r2SCAN with HSE06 band edges predicts that V_O in stillwellite-type BaBPO₅ (Wyckoff position 3b (0.96, 0, 1/6), most favorable growth conditions for this defect) (remark: further charges may be stable) has a formation energy with Fermi level at valence band top (charge +2) of -4.42 eV, a formation energy with Fermi level at valence band top (charge +1) of -0.33 eV and a formation energy with Fermi level at valence band top (charge 0) of 2.77 eV. r2SCAN+rVV10 with HSE06 band edges predicts that Sb on Te's site in CsAg5Te3 (space group P42/mnm) (site 8i at 0.18 0.61 0, in the growth that favours it most) has a formation energy with Fermi level at valence band top (charge 0) of 0.81 eV and a formation energy with Fermi level at valence band top (charge -1) of 0.83 eV. r2SCAN with HSE06 band edges gives Oᵢ in monoclinic Ag6 O20 Te4 W3 (space group C2/c) (atomic chemical potentials pinned by the products of host decomposition) (remark: further charges may be stable) a formation energy with Fermi level at valence band top (charge -1) of 3.74 eV and a formation energy with Fermi level at valence band top (charge -2) of 5.10 eV. r2SCAN+rVV10 with HSE06 band edges gives F on Te's site in Sc2TeS2 (space group Immm) (in the growth that favours it most) (remark: further charges may be stable) a formation energy with Fermi level at valence band top (charge +1) of 0.39 eV and a formation energy with Fermi level at valence band top (charge 0) of 1.90 eV.